Simulation summary

transition-state theory with Eckart tunneling on PBE0-D3(BJ)//ωB97X-D3(BJ) gives the gas-phase ligand exchange SiH2Cl2 + Si(CH3)3(N(CH3)2) → SiHCl2N(CH3)2 + SiH(CH3)3 (remark: not checked against measurements; part of the path wasn't followed, so the barrier may be higher) a log10 of the rate constant in cm³ molecule⁻¹ s⁻¹ (100 °C, high-pressure limit) of -28.5, a log10 of the rate constant in cm³ molecule⁻¹ s⁻¹ (200 °C, high-pressure limit) of -26.0, a log10 of the rate constant in cm³ molecule⁻¹ s⁻¹ (300 °C, high-pressure limit) of -24.3 and a log10 of the rate constant in cm³ molecule⁻¹ s⁻¹ (400 °C, high-pressure limit) of -23.1. transition-state theory with Eckart tunneling on PBE0-D3(BJ)//ωB97X-D3(BJ) gives IrCl3 + HI → IrHCl3I (gas phase, oxidative addition) (remark: the same calculation in ωB97M-V missed its lab check on rates; overstated, as the saddle lies below the reactants; may be far slower at low pressure; strong spin-orbit coupling is left out) a log10 of the rate constant in cm³ molecule⁻¹ s⁻¹ (100 °C, high-pressure limit) of -9.6, a log10 of the rate constant in cm³ molecule⁻¹ s⁻¹ (200 °C, high-pressure limit) of -9.6, a log10 of the rate constant in cm³ molecule⁻¹ s⁻¹ (300 °C, high-pressure limit) of -9.8 and a log10 of the rate constant in cm³ molecule⁻¹ s⁻¹ (400 °C, high-pressure limit) of -10.0. transition-state theory with Eckart tunneling on ωB97M-V//ωB97X-D3(BJ) gives the gas-phase protolysis VCl4 + (CH3)2NNH2 → V(CH3N(CH3)NH)Cl3 + HCl (remark: this method missed its lab check on rates; overstated, as the saddle lies below the reactants) a log10 of the rate constant in cm³ molecule⁻¹ s⁻¹ (100 °C, high-pressure limit) of -12.7, a log10 of the rate constant in cm³ molecule⁻¹ s⁻¹ (200 °C, high-pressure limit) of -13.2, a log10 of the rate constant in cm³ molecule⁻¹ s⁻¹ (300 °C, high-pressure limit) of -13.4 and a log10 of the rate constant in cm³ molecule⁻¹ s⁻¹ (400 °C, high-pressure limit) of -13.6. transition-state theory with Eckart tunneling on r2SCAN-D4//ωB97X-D3(BJ) gives the gas-phase protolysis Cu(P(CH3)3)Cp + N2H4 → Cu(P(CH3)3)(NH2NH) + CpH (remark: the same calculation in ωB97M-V missed its lab check on rates) a log10 of the rate constant in cm³ molecule⁻¹ s⁻¹ (100 °C, high-pressure limit) of -25.9, a log10 of the rate constant in cm³ molecule⁻¹ s⁻¹ (200 °C, high-pressure limit) of -23.5, a log10 of the rate constant in cm³ molecule⁻¹ s⁻¹ (300 °C, high-pressure limit) of -22.0 and a log10 of the rate constant in cm³ molecule⁻¹ s⁻¹ (400 °C, high-pressure limit) of -20.8. transition-state theory with Eckart tunneling on ωB97M-V//ωB97X-D3(BJ) predicts that the gas-phase protolysis SiH3N(CH3)2 + CH3CH(CH3)OH → SiH2(N(CH3)2)(OCH(CH3)2) + H2 (remark: this method missed its lab check on rates) has a log10 of the rate constant in cm³ molecule⁻¹ s⁻¹ (100 °C, high-pressure limit) of -30.8, a log10 of the rate constant in cm³ molecule⁻¹ s⁻¹ (200 °C, high-pressure limit) of -27.8, a log10 of the rate constant in cm³ molecule⁻¹ s⁻¹ (300 °C, high-pressure limit) of -25.8 and a log10 of the rate constant in cm³ molecule⁻¹ s⁻¹ (400 °C, high-pressure limit) of -24.3. transition-state theory with Eckart tunneling on PW6B95-D3(BJ)//ωB97X-D3(BJ) predicts that the vapor-phase conversion of RhCl3 and Si2H6 into RhHCl2 and SiH3SiH2Cl by exchange of ligands (remark: not checked against measurements; in ωB97M-V at 300 °C it's limited by collisions, so only an upper bound; a ground state's spin is unsure; needs a change of spin, so may be far slower; overstated, as the saddle lies below the reactants; a path in another spin may be far faster) has a log10 of the rate constant in cm³ molecule⁻¹ s⁻¹ (100 °C, triplet path, high-pressure limit) of -9.5, a log10 of the rate constant in cm³ molecule⁻¹ s⁻¹ (200 °C, triplet path, high-pressure limit) of -9.4, a log10 of the rate constant in cm³ molecule⁻¹ s⁻¹ (300 °C, triplet path, high-pressure limit) of -9.4 and a log10 of the rate constant in cm³ molecule⁻¹ s⁻¹ (400 °C, triplet path, high-pressure limit) of -9.6. transition-state theory with Eckart tunneling on r2SCAN-D4//ωB97X-D3(BJ) gives the gas-phase ligand exchange WH3F3 + SiH4 → WH4F2 + SiH3F (remark: not checked against measurements) a log10 of the rate constant in cm³ molecule⁻¹ s⁻¹ (100 °C, high-pressure limit) of -19.2, a log10 of the rate constant in cm³ molecule⁻¹ s⁻¹ (200 °C, high-pressure limit) of -18.0, a log10 of the rate constant in cm³ molecule⁻¹ s⁻¹ (300 °C, high-pressure limit) of -17.2 and a log10 of the rate constant in cm³ molecule⁻¹ s⁻¹ (400 °C, high-pressure limit) of -16.6. transition-state theory with Eckart tunneling on ωB97M-V//ωB97X-D3(BJ) gives the vapor-phase conversion of GeH2Cl2 and SiH4 into GeH3Cl and SiH3Cl by exchange of ligands (remark: not checked against measurements) a log10 of the rate constant in cm³ molecule⁻¹ s⁻¹ (100 °C, high-pressure limit) of -35.7, a log10 of the rate constant in cm³ molecule⁻¹ s⁻¹ (200 °C, high-pressure limit) of -30.8, a log10 of the rate constant in cm³ molecule⁻¹ s⁻¹ (300 °C, high-pressure limit) of -27.6 and a log10 of the rate constant in cm³ molecule⁻¹ s⁻¹ (400 °C, high-pressure limit) of -25.3. transition-state theory with Eckart tunneling on ωB97M-V//ωB97X-D3(BJ) gives the gas-phase proton-transfer reaction SiCl(CH3)3 + CH3CH2OH → Si(CH3)3(OCH2CH3) + HCl (remark: this method missed its lab check on rates) a log10 of the rate constant in cm³ molecule⁻¹ s⁻¹ (100 °C, high-pressure limit) of -27.9, a log10 of the rate constant in cm³ molecule⁻¹ s⁻¹ (200 °C, high-pressure limit) of -25.2, a log10 of the rate constant in cm³ molecule⁻¹ s⁻¹ (300 °C, high-pressure limit) of -23.5 and a log10 of the rate constant in cm³ molecule⁻¹ s⁻¹ (400 °C, high-pressure limit) of -22.2. transition-state theory with Eckart tunneling on PBE0-D3(BJ)//ωB97X-D3(BJ) predicts that the gas-phase proton-transfer reaction Ta(CH3)3Cl2 + CH3OH → Ta(CH3O)(CH3)3Cl + HCl (remark: the same calculation in ωB97M-V missed its lab check on rates) has a log10 of the rate constant in cm³ molecule⁻¹ s⁻¹ (100 °C, high-pressure limit) of -16.9, a log10 of the rate constant in cm³ molecule⁻¹ s⁻¹ (200 °C, high-pressure limit) of -16.2, a log10 of the rate constant in cm³ molecule⁻¹ s⁻¹ (300 °C, high-pressure limit) of -15.8 and a log10 of the rate constant in cm³ molecule⁻¹ s⁻¹ (400 °C, high-pressure limit) of -15.4. transition-state theory with Eckart tunneling on r2SCAN-D4//ωB97X-D3(BJ) predicts that the gas-phase abstraction Rh(MeCp)(chd) + O → Rh(cyclo[C(CH2)CHCHCHCH])(chd) + OH (chd: 1,3-cyclohexadiene) (remark: not checked against measurements; in ωB97M-V at 300 °C it's limited by collisions, so only an upper bound; a far lower saddle may exist; overstated, as the saddle lies below the reactants; the pair may be trapped as a complex) has a log10 of the rate constant in cm³ molecule⁻¹ s⁻¹ (100 °C, high-pressure limit) of -9.2, a log10 of the rate constant in cm³ molecule⁻¹ s⁻¹ (200 °C, high-pressure limit) of -9.2, a log10 of the rate constant in cm³ molecule⁻¹ s⁻¹ (300 °C, high-pressure limit) of -9.2 and a log10 of the rate constant in cm³ molecule⁻¹ s⁻¹ (400 °C, high-pressure limit) of -9.1. transition-state theory with Eckart tunneling on ωB97M-V//ωB97X-D3(BJ) gives the gas-phase oxidative addition Ir(Me-amd)(CO) + H2 → IrH2(Me-amd)(CO) (Me-amd: N,N'-dimethylacetamidinate) (remark: this method missed its lab check on rates; in ωB97M-V at 300 °C it's limited by collisions, so only an upper bound; a lower saddle may exist; overstated, as the saddle lies below the reactants; may be far slower at low pressure) a log10 of the rate constant in cm³ molecule⁻¹ s⁻¹ (100 °C, high-pressure limit) of -8.8, a log10 of the rate constant in cm³ molecule⁻¹ s⁻¹ (200 °C, high-pressure limit) of -8.8, a log10 of the rate constant in cm³ molecule⁻¹ s⁻¹ (300 °C, high-pressure limit) of -8.7 and a log10 of the rate constant in cm³ molecule⁻¹ s⁻¹ (400 °C, high-pressure limit) of -8.7. transition-state theory with Eckart tunneling on PW6B95-D3(BJ)//ωB97X-D3(BJ) gives the gas-phase protolysis Ti(N(CH3)2)3Cp + HCOOH → Ti(N(CH3)2)2(HCOO)Cp + HN(CH3)2 (remark: the same calculation in ωB97M-V missed its lab check on rates; a lower saddle may exist; overstated, as the saddle lies below the reactants) a log10 of the rate constant in cm³ molecule⁻¹ s⁻¹ (100 °C, high-pressure limit) of -10.0, a log10 of the rate constant in cm³ molecule⁻¹ s⁻¹ (200 °C, high-pressure limit) of -11.2, a log10 of the rate constant in cm³ molecule⁻¹ s⁻¹ (300 °C, high-pressure limit) of -12.1 and a log10 of the rate constant in cm³ molecule⁻¹ s⁻¹ (400 °C, high-pressure limit) of -12.7. transition-state theory with Eckart tunneling on CCSD(T)//ωB97X-D3(BJ) gives the gas-phase protolysis SiH(CH3)3 + CH3C(O)OH → SiH(CH3)2(OC(CH3)(O)) + CH4 (remark: the same calculation in ωB97M-V missed its lab check on rates) a log10 of the rate constant in cm³ molecule⁻¹ s⁻¹ (100 °C, high-pressure limit) of -37.6, a log10 of the rate constant in cm³ molecule⁻¹ s⁻¹ (200 °C, high-pressure limit) of -33.0, a log10 of the rate constant in cm³ molecule⁻¹ s⁻¹ (300 °C, high-pressure limit) of -29.8 and a log10 of the rate constant in cm³ molecule⁻¹ s⁻¹ (400 °C, high-pressure limit) of -27.6. transition-state theory with Eckart tunneling on CCSD(T)//ωB97X-D3(BJ) predicts that the insertion reaction AlF3 + GeH2 → Al(GeH2F)F2 in the gas phase (remark: the same calculation in ωB97M-V missed its lab check on rates; overstated, as the saddle lies below the reactants; may be far slower at low pressure; its basis overbinds saddles with such heavy atoms, so the barrier is probably too low) has a log10 of the rate constant in cm³ molecule⁻¹ s⁻¹ (100 °C, high-pressure limit) of -9.5, a log10 of the rate constant in cm³ molecule⁻¹ s⁻¹ (200 °C, high-pressure limit) of -9.6, a log10 of the rate constant in cm³ molecule⁻¹ s⁻¹ (300 °C, high-pressure limit) of -10.1 and a log10 of the rate constant in cm³ molecule⁻¹ s⁻¹ (400 °C, high-pressure limit) of -10.5. transition-state theory with Eckart tunneling on CCSD(T)//ωB97X-D3(BJ) predicts that the gas-phase oxidative addition W(CO)5 + H2S → WH(SH)(CO)5 (remark: the same calculation in ωB97M-V missed its lab check on rates; overstated, as the saddle lies below the reactants; may be far slower at low pressure; its basis overbinds saddles with such heavy atoms, so the barrier is probably too low) has a log10 of the rate constant in cm³ molecule⁻¹ s⁻¹ (100 °C, high-pressure limit) of -9.6, a log10 of the rate constant in cm³ molecule⁻¹ s⁻¹ (200 °C, high-pressure limit) of -10.1, a log10 of the rate constant in cm³ molecule⁻¹ s⁻¹ (300 °C, high-pressure limit) of -10.5 and a log10 of the rate constant in cm³ molecule⁻¹ s⁻¹ (400 °C, high-pressure limit) of -10.7.